DFT results

- Si–N bond cleavage in Si(NH₂)(OH)₂-NHSiH₃ (a silicon nitride cluster model) by HF₂⁻ with NH₄⁺ in aqueous solution, 3 further explicit H2O molecules, [etchant] 1 M, preassociated, second alternative path, associative pathway: ωB97M-V/C-PCM//B3LYP-D4 (remark: this method missed its lab check; ωB97M-V's Si-N barriers are far below those from measured etch rates) Gibbs free energy barrier at 25 °C (largest rise from the reactants or any preceding minimum) 59.1 kJ mol⁻¹
- bare TiN(100), C atom (in C2H5Zn; bonded to 3 H and C) of the adsorbed product of the step ZnEt2 → ZnEt* + Et*, coverage 0.86 per nm²: RPBE ΔSCF on r2SCAN+rVV10 geometries (remark: not checked against measurements; the product may have lower forms) C 1s core-level shift vs. C bonded to 3 H and C in gaseous DEZ (adsorbate-free surface work function added) -2.32 eV
- amorphous ternary oxide containing gallium and zinc in a mole ratio of 5 to 1, O atom (bonded to 2 Ga and 1 Zn; 2.58 Å from the defect) at an O vacancy holding two H (charge +2; as one H on metal and a hydroxyl; the missing O was bonded to 2 Ga and 1 Zn; nearest metals Ga at 1.8 Å, Ga at 2.1 Å, Zn at 2.5 Å, Ga at 2.9 Å and Ga at 3.1 Å): LAK on r2SCAN geometries (remark: such values missed their lab check; a learned potential made the glass) ¹⁷O quadrupole coupling constant (C_Q) 3.05 MHz
- O vacancy near the interface of Hf₀.₅Zr₀.₅O₂/SiO₂ on the Si(001) substrate, interface 4 (bottom Si(001) face against a-SiO₂), d = 2.2 Å into the SiO₂, site bonded to 2 Si atoms: HSE06 (remark: one site in one model; one charge is only metastable; a nearby site is lower; a lower state of another sort isn't counted; this method missed its lab check; includes rebonding) mass-weighted distortion ΔQ (+2/+1) 7.1 amu^½ Å
- shorted metal-ferroelectric-metal structure of Pca2_1 HfO₂(001) with Ti-terminated TiN(111) as top and bottom electrodes, 8 cation planes thick, rock-salt TiN strained to fit the film, abrupt single-domain model, polarization counted from cubic fluorite, with 1/2 O added and 1/2 H added for each outermost cation at its top interface, polarized away from the top interface: PBEsol on r2SCAN+rVV10 geometries (remark: not checked against measurements) top-interface CBO shift from the stoichiometric-interface value -0.02 eV
- hydroxylated α-phase Al₂O₃(0001) at 15.3 bridging OH per nm², reaction O-H* + SiHMe3 → O-SiMe3* + H2 (first ligand exchange), simulation cell of area 1.37 nm²: HSE06-D3(BJ)//r2SCAN+rVV10 theoretical pre-reaction bandgap of the thin slab with surface states included 5.65 eV, pre-reaction HOMO level of the slab relative to E_vac -6.32 eV, lowest unoccupied orbital energy of the unreacted slab on the vacuum scale -0.67 eV, theoretical gap between the highest occupied and lowest unoccupied levels of the thin slab at the transition state (surface states included) 4.47 eV, theoretical E_LUMO − E_HOMO of the thin slab after the step (surface states counted, any volatile product removed) 5.06 eV, highest occupied level of the slab relative to the vacuum level after the reaction and removal of any gaseous product -5.77 eV
- amorphous phase of In-Ga-Zn-O with 1:3:6 cation stoichiometry, O atom (bonded to 2 Ga and 1 Zn at 1.83 to 2.07 Å), sample 6, generated by quenching, no defect introduced: r²SCAN (remark: such values missed their lab check; a learned potential made the glass) ¹⁷O quadrupole coupling constant (C_Q) 5.83 MHz, EFG tensor asymmetry 0.32
- bilayer of GaSe-type GaInSe2 (Se-In-Ga-Se from the bottom) on SnSe2 in AbC AbbA stacking, stacking order: bottom → top, anions: uppercase, in-plane lattices: strained to match: rev-vdW-DF2 (remark: not checked against measurements) electrostatic potential of the top vacuum region relative to the bottom one 312.6 mV, wavenumber of the rigid-layer shear mode 15.5 cm⁻¹, interlayer breathing mode frequency in the rigid-layer approximation 24.7 cm⁻¹